Simulation summary

crystal	method	remark	activation barrier relative to the adsorbed reactant [eV]
the reaction SiHSiH* → 2 SiH* on Ru(10-11)	RPBE//rev-vdW-DF2	an adsorbate has partly split	0.74
bond scission of adsorbed BHBr that gives BBr* and H* on molybdenum (321)	r²SCAN+rVV10//rev-vdW-DF2	the same calculation in rev-vdW-DF2 missed its lab check; the barrier may be too low, as DFT didn't follow the whole path	0.35